DFT results

- marcasite ruthenium diphosphide, geometry optimized with r2SCAN: HISS theoretical E<sub>g</sub>^dir 2.16 eV
- KYbW2O8 (space group C2/c): DFT-LDA E<sub>f</sub> -2.73 eV/atom